Computed values

α-Al2O3 (R-3c), Sb on Al's site, charge -3, spin 1/2, about C1 symmetry, nucleus: Al with 6 O at 1.86 to 2.06 Å, 2.75 Å from the atom with the most spin / HSE (remark: this charge is never the stable one; the isotropic part lacks core polarization) / principal ²⁷Al hyperfine coupling of smallest magnitude: 88.6 MHz / ²⁷Al principal hyperfine constant Aii (middle in magnitude): 89.1 MHz / principal ²⁷Al hyperfine coupling of largest magnitude: 114 MHz